Computed values

formula & symmetry & system & functional & remark & result \\
\hline
bixbyite diindium trioxide & Ia-3, no. 206 & N–H defect pair (N_O–H_i), charge +1, spin 1/2, about C1 symmetry, nucleus: O with 4 In at 2.15 to 2.23 Å, 2.82 Å from the atom with the most spin & r²SCAN on HSE06 geometries & this charge is never the stable one; in a test radical the isotropic part was over 25% off the all-electron value & ¹⁷O hyperfine coupling (Axx + Ayy + Azz)/3 -14.7 MHz; ¹⁷O anisotropic HFCC A_aniso (A∥ = A_iso + 2A_aniso) -9.19 MHz \\
clean amorphous InGaZnO4 surface & - & C atom (in C2H5; bonded to 2 H and C, and to In of the surface) of reacted InEt3 (split into C4H10In (on O) and C2H5 (on In)), coverage 0.86 per nm² & PBEsol ΔSCF on r²SCAN+rVV10 geometries & not checked against measurements; one small patch, and a learned potential made the glass; other products may be lower & core-level C 1s binding-energy shift (relative to C bonded to 2 H, C and In in gaseous InEt3) 0.52 eV \\
amorphous Si3N4 surface with 4.3 NH2 nm⁻² and 4.3 NH nm⁻² & - & tricarbonyl(trimethylenemethane)ruthenium adsorbed on a full inhibitor layer of butylamine (bound by BuNH2 → C4H11N*; 1.7 per nm²), less one molecule per cell,, 1.16 nm² cell, gas at 10 Pa & transition-state theory on rev-vdW-DF2//r²SCAN+rVV10 & not checked against measurements; one patch of a glass that a learned potential made; the slab has a lower form; with estimated vibrations & base-10 logarithm of the equilibrium fractional coverage of the intact adsorbate at 250 °C, without reactions -8.4 \\
amorphous-phase Ta3N5 & - & reaction Ta-N + H2O → Ta-OH + H-N of one molecule with one Ta-N bond, at the bond with the lowest transition state found & r²SCAN on r²SCAN+rVV10 geometries & barely checked against measurements; a learned potential made the glass; probably about 0.2 eV too low, to judge by coupled cluster on molecules; the search is unsure in glasses with a metal; the molecule may have easier ways to react; the attacked bond doesn't fully break & ΔE‡ relative to the molecule's lowest minimum beside the bond 0.05 eV \\
beta-gallium sesquioxide & - & vacancy–H defect pair (V_O–H_i), on the O site with 3 Ga neighbours at a mean 1.91 Å, net spin 0 μB at charge +3 and 1 μB at charge +2, in a metastable form at charge +3 & DD-r²SCAN & it has rearranged away from the named sites; one charge is never the lowest (negative U); the pair isn't bound at some charges & generalized coordinate change ΔQ, charge states +3/+2 6.99 amu^½ Å; maximum atomic displacement between charge states +3 and +2 0.74 Å \\
an isolated pair of neutral P and Re atoms & - & lowest electronic state found, relative to the separate atoms & scalar-relativistic ωB97M-V & not checked against measurements & V(r = 0.6 Å) 863.7 eV; V(r = 0.7 Å) 510.5 eV; V(r = 0.8 Å) 314.2 eV \\
low quartz (silicon(IV) oxide) & - & oxygen–silicon divacancy (V_O–V_Si), charge +1, spin 1/2, about C1 symmetry, nucleus: O with 2 Si at 1.58 to 1.62 Å, 2.39 Å from the atom with the most spin & hybrid DFT (HSE06) & this charge is never the stable one & p-orbital spin population in the atom's PAW sphere 0.035 electrons \\
cyclo[C(CH2CH3)(SiCl)CHCHCHCH]* dissociation to (EtCp)* and SiCl* over Si-terminated IrSi(011) (indexed with b < a < c) & - & - & harmonic transition-state theory on r²SCAN+rVV10//rev-vdW-DF2 & the same calculation in rev-vdW-DF2 missed its lab check on barriers & log10(k1/s⁻¹), forward step, T = 200 °C 7.6; log10(k1/s⁻¹), forward step, T = 300 °C 8.6; log10(k1/s⁻¹), forward step, T = 400 °C 9.2; log10 kb (s⁻¹ per site, unit coverages) at 300 °C 8.7 \\
amorphous SiOCN with 11 at.% H (Si40O40N18C10H14 model) & - & one Xe atom, at one cell's bottleneck, in a ring of 11 Si, 2 C, 2 N and 7 O atoms, centred 2.32 Å from the nearest atom of the undisturbed glass, closest contact Xe to H 2.56 Å & PBE0-D3(BJ) on r²SCAN+rVV10 geometries & not checked against measurements; the glass is a bond-switching model & Ea for permeation (highest transition state on the easiest route through the glass vs. the free gas) 0.92 eV; migration barrier from the lowest-energy site to the highest saddle point on the most favorable path through the glass 1.38 eV \\
gas-phase reaction MoOF4 + CH3OH → MoO(CH3O)F3 + HF & - & - & ωB97X-D3(BJ) & - & ΔS‡(298 K, 1 bar) relative to separated reactants on the singlet surface -160.4 J/(mol K); ZPVE term in the enthalpy barrier for the singlet channel with respect to infinitely separated reactants -3.5 kJ/mol \\
gas-phase dissociation La(OMe)2⁺ → La(OMe) + OCH3⁺ (rearranged) & - & - & ωB97M-V//ωB97X-D3(BJ) & not checked against measurements & dissociation energy D_0 6.99 eV \\
SiH2SiH2* → 2 SiH2* on Si-terminated NbSi2(10-12) & - & - & rev-vdW-DF2 & not checked against measurements; an adsorbate has partly split & surface reaction energy ΔE, each adsorbate in its own cell -0.11 eV \\
tetragonal (P42/nmc) ZrO2 with Y on 6.25% of the cation sites, Ti on 3.12% of the cation sites and compensating vacancies on 1.56% of the O sites & - & stress-free, one quasi-random Zr29Y2TiO63 cell & hybrid DFT (HSE06) & not checked against measurements & calculated band gap Eg (counting any defect levels) 5.39 eV \\
zinc-blende gallium monoarsenide & F-43m, no. 216 & Pt-for-Ga substitution (Pt_Ga), charge -1, no free-carrier scattering, 1e20 defects/cm³ & HSE06 (partly with r²SCAN force constants) + T-matrix and Boltzmann transport & the same calculation in r2SCAN missed its lab check on dopants that give free carriers; rough, as its electronic state depends on the k-points; the force constants are rough & mean phonon-defect scattering rate τ⁻¹ at 0.5 THz from the mass perturbation VM alone 0.037 ns⁻¹; mean phonon-defect scattering rate τ⁻¹ at 1 THz from the mass perturbation VM alone 0.99 ns⁻¹; mean phonon-defect scattering rate τ⁻¹ at 1.5 THz from the mass perturbation VM alone 19 ns⁻¹; mean phonon-defect scattering rate τ⁻¹ at 2 THz from the mass perturbation VM alone 69 ns⁻¹; mean phonon-defect scattering rate τ⁻¹ at 3 THz from the mass perturbation VM alone 24 ns⁻¹; mean phonon-defect scattering rate τ⁻¹ at 4 THz from the mass perturbation VM alone 7.8 ns⁻¹ \\
an N dangling bond (backed by two Si and one Ga) near the interface of Si3N4 on the polar faces of GaN & - & 1.1 Å into the amorphous Si3N4 from interface 1, the Ga face, (0001), of GaN against Si3N4, total charge 0, reaction: N• + H2 → N-H + H & LC-ωPBE & one path at one site in one model; the released atom ends up bonded, not free; an end point may not be fully relaxed; the path dips below its end; the products have a lower arrangement; not checked against measurements & energy of reaction (final minus initial state) -1.15 eV \\
hydroxylated (0001) slab of hexagonal La2O3 (OH coverage: 10.0 nm⁻²) & - & surface O atom (bonded to 2 La, and to Zr of the adsorbate; level with the adsorbate-free surface's top heavy atom) beside the adsorbed product of the step O-H* + ZrCp(NMe2)3 → O-Zr(C5H5)(NMe2)2* + HNMe2, coverage 0.83 per nm² & r²SCAN+rVV10 & one of several forms of this termination; the surface is metastable, as it has a lower form; the product may have lower forms & length of the shortest oxygen–lanthanum bond 2.51 Å; maximum O–La bond length 2.55 Å; r(O_surf–Zr_ads) 1.93 Å \\
SiH2I2* → SiHI2* + H* on Si-terminated HfSi(210) (b < c < a) & - & - & r²SCAN+rVV10//rev-vdW-DF2 & the same calculation in rev-vdW-DF2 missed its lab check; it probably has a faster way to split & forward activation barrier from the adsorbed reactant 0.23 eV; transition-state energy relative to the gas-phase reactant -1.92 eV \\
O vacancy in the vicinity of the a-InGaZn4O7/a-Al2O3 interface & - & 2.1 Å into the amorphous Al2O3 from interface 2, at a site bonded to 3 Al & HISS & one site in one model; shallow levels aren't counted; a nearby site is lower; a lower state of another sort isn't counted; a lower structure may be missing & stable defect charge from VBM to CBM of amorphous InGaZn4O7 2 e \\
cubic elemental silicon & Fd-3m, no. 227 & La interstitial at the 30° Shockley partial dislocation, Burgers vector 1/6⟨112⟩, line along ⟨110⟩, glide plane (111), core structure: glide set, with its core atoms paired along the line, one defect per 15.4 Å of line & DFT (r2SCAN) & - & La nearest-neighbour distance at the dislocation core (q = +1) 2.8 Å; Löwdin atomic charge of La at the dislocation core (defect charge state +1) 0.27 e; distance of the lowest-energy site from the dislocation core centre, charge state +1 0.9 Å; Voronoi excess volume, before segregation, of its most favourable core site at charge +1 5.3 % \\
HCl on fluorinated anatase TiO2(101) (5.2 terminal and 5.2 bridging F per nm²) & - & coverage 0.86 per nm², intact & r²SCAN+rVV10 & not checked against measurements & Ead (negative values indicate attraction to the surface) -0.21 eV \\
amorphous In-Ga-Zn oxide (In:Ga:Zn = 1:2:1) & - & In atom (bonded to 5 O and 1 H; to 5 O without the defect; 2.44 Å from the defect) at interstitial H (charge -1; as H on metal; nearest metals Ga at 1.7 Å, In at 2.1 Å, In at 2.4 Å, Zn at 2.8 Å and In at 3.0 Å) & DFT (r2SCAN) & not checked against measurements; a learned potential made the glass; usually not the lowest form at this charge; includes a lasting rearrangement of the glass; without the cell's charged background, about 0.2 eV higher per unit of positive charge; with the core hole its sign may differ & initial-state contribution to the In 1s binding energy shift from the average over In atoms in the defect-free film -0.11 eV; In 1s binding energy shift in the initial-state approximation, relative to the same atom without the defect -0.15 eV \\
Σ13[001](510) symmetrical tilt grain boundary in FCC aluminum & - & - & DFT-PBEsol & not checked against measurements; the work of separation may be too high & interfacial work of separation 1.78 J m⁻² \\
NiAl & Pm-3m & randomly placed Ni atoms on Al sites, 11.8 per 100 lattice sites, or 24% of the Al sites & DFT-PBEsol & a cell changed shape, which a film might not allow & density of states at the Fermi level 0.61 states/(eV atom) \\
(001)Si/SiO2 structure (model no. 2) & - & Si atom (bonded to 1 H at 1.49 Å, 1 O at 1.63 Å and 2 Si at 2.29 to 2.31 Å; bonded to the added H; 2.3 Å into the Si from the interface) at an O vacancy with added H (charge -1; 1.1 Å into the Si from the interface) in a stack & PBEsol ΔSCF on HSE06 geometries & atoms' shifts narrowly missed their lab check; one small model of the interface; the passivant doesn't stay bonded at the defect; the frozen core made Si's shifts 12% too large in test molecules & BE(Si 2p) − mean BE(Si 2p inside defect-free Si) 0.19 eV; silicon 2p chemical shift excluding final-state screening, referred to the average photoemission line inside the Si without the defect -0.35 eV; final-state shift ΔEFS(Si 2p) from the mean line inside defect-free Si 0.54 eV \\